Simulation summary

TiMgO3 (C2/m, monoclinic) was studied in GGA-PBE, where its lowest optical phonon at the zone centre (negative if imaginary) equals 37.89 cm⁻¹, its mean electronic relative permittivity equals 4.463 and its long-wavelength refractive index (mean over directions) equals 2.113. In the lab, TiMgO3 (geikielite (hexagonal), R-3) shows a refractive index of 2.19 (mean index).